DFT results

r2SCAN+rVV10 predicts that C22H24CuN4O4 (0 1 0) (P-1) (terminated by H (out of C2H) over CH2, 2 C (out of C2H) and H, from the bulk band edges) has an electron affinity of 3.29 eV.
HSE06 predicts that CaMoO4 (1 0 1) (I41/amd) (terminated by O over Mo, O and 2 O, from the bulk band edges) has an electron affinity of 5.08 eV.